- CaYSi2 (calcium yttrium silicide) [Pmn2_1, #31]: r2SCAN meta-GGA ΔE_f -0.7 eV/atom
- intermetallic V3Zn2Ga2Al5 [P4mm, #99]: r2SCAN meta-GGA ΔE_f -0.3 eV/atom
- Nd3Ag4Si4 (neodymium silver silicide) [Immm, #71]: r2SCAN meta-GGA ΔE_f -0.5 eV/atom
- ThZrIr2Sb2 (thorium zirconium iridium antimonide) [R3m, #160]: r2SCAN+D4 ΔE_f -1.1 eV/atom
- intermetallic SrPd [Pm-3m, #221]: DFT (PBE) ΔE_f -0.5 eV/atom
- PbCl2F2 [I4/mmm]: r2SCAN+rVV10 ΔE_f -1.5 eV/atom
- spinel Y2CdTe4: r2SCAN meta-GGA ΔE_f -1.4 eV/atom
- K2AgYBr6 (potassium silver yttrium bromide) [P2_1/c, #14]: r2SCAN+rVV10 ΔE_f -1.8 eV/atom
- ThTe2I2 [C2/m, #12]: vdW-DF3-opt2 ΔE_f -1.0 eV/atom
- intermetallic Ba3La3Rh11 [P3m1, #156]: DFT (PBE) ΔE_f -0.4 eV/atom
- LT-zirconium molybdate: r2SCAN meta-GGA ΔE_f -2.5 eV/atom
- PbLa2F2 (lead lanthanum fluoride) [P-3m1, #164]: r2SCAN meta-GGA ΔE_f -2.6 eV/atom
- La2Ru2Pb [Cmmm]: r2SCAN meta-GGA ΔE_f -0.4 eV/atom
- KLaO2 (potassium lanthanum oxide) [R-3m, #166]: r2SCAN meta-GGA ΔE_f -2.9 eV/atom
- intermetallic La3Mg3Ni2Al [P-62m, #189]: r2SCAN meta-GGA ΔE_f -0.2 eV/atom
- PbAs2O6 [P-31m]: HSE06+D3 ΔE_f -1.3 eV/atom